Simulation summary

cesium silver fluoride CsAgF3 in Cmmm by optPBE-vdW -> electronic density of states near the Fermi level (within about 0.4 eV) 0.272 states/eV per atom
LTO La2NiO4, substitutional phosphorus impurity at the oxygen site (next to 2 Ni), 12.5% P substitution by GGA-PBEsol -> electronic density of states near the Fermi level (within about 0.4 eV) 0.403 states/eV per atom, spin polarisation of the electronic states near the Fermi level -20.97 %, net μ_spin per cell 1.275 μ_B, maximum site-projected spin moment 0.406 μ_B
AsGa3In3N5 in Cm by BLYP -> electronic density of states near the Fermi level (within about 0.4 eV) 0.077 states/eV per atom
HfS2SnTe2 in P3m1, neutral tellurium-on-tin antisite defect (next to 6 Te), 36-site supercell by rVV10 -> electronic density of states near the Fermi level (within about 0.4 eV) 0.319 states/eV per atom
titanium gallium carbide Ti8GaC4 in I4/m by HSE -> electronic density of states near the Fermi level (within about 0.4 eV) 0.393 states/eV per atom
Ca2MgAu3Al4 intermetallic in C222, substitutional indium impurity at the aluminum site (site 1 of 3), substituted fraction x = 1/12 by r²SCAN -> electronic density of states near the Fermi level (within about 0.4 eV) 0.465 states/eV per atom
Ni7Ag2 in P-31m by r²SCAN -> electronic density of states near the Fermi level (within about 0.4 eV) 1.101 states/eV per atom, spin polarisation of the electronic states near the Fermi level -69.64 %, maximum site-projected spin moment 0.705 μ_B
scandium hafnium nitride ScHf6N8 in Fm-3m, neutral hafnium vacancy, 30-site supercell by GGA-PBEsol -> electronic density of states near the Fermi level (within about 0.4 eV) 0.106 states/eV per atom
Pt5S3Se6Te in P3m1, neutral Se-on-S antisite (site 3 of 3), 45-atom cell by vdW-DF2 -> electronic density of states near the Fermi level (within about 0.4 eV) 0.272 states/eV per atom
Ni9Si2Sb in P4/mmm, neutral Sb vacancy, 48-atom cell by GGA-PBEsol -> electronic density of states near the Fermi level (within about 0.4 eV) 0.800 states/eV per atom
Pt5S5Se3Te2 in P3m1, substitutional bismuth impurity at the selenium site (site 1 of 3), substituted fraction x = 1/9 by HSE06+D3(BJ) -> electronic density of states near the Fermi level (within about 0.4 eV) 0.224 states/eV per atom
calcium titanium oxide CaTi2O4 in Cmcm by GGA-PBEsol (remark: doubtful: the average over energy may be far from the value at the Fermi level itself, and can even change the other way) -> electronic density of states near the Fermi level (within about 0.4 eV) 0.412 states/eV per atom
FeAl3Si2 in I4cm, Mn substituting for Fe, 1 in 4 by MS1 -> electronic density of states near the Fermi level (within about 0.4 eV) 0.252 states/eV per atom
iron aluminum silicide Fe2AlSi in P4/mmm, substitutional cobalt impurity at the iron site, substituted fraction x = 1/16 by SOGGA -> electronic density of states near the Fermi level (within about 0.4 eV) 0.814 states/eV per atom
BaMoSbO6 in P312, neutral Sb interstitial, 27-atom cell by HSE12 -> electronic density of states near the Fermi level (within about 0.4 eV) 0.001 states/eV per atom
hafnium arsenide Hf2As in P31m, substitutional lead impurity at the arsenic site (site 1 of 2), substituted fraction x = 1/9 by r2SCAN+rVV10 -> electronic density of states near the Fermi level (within about 0.4 eV) 0.583 states/eV per atom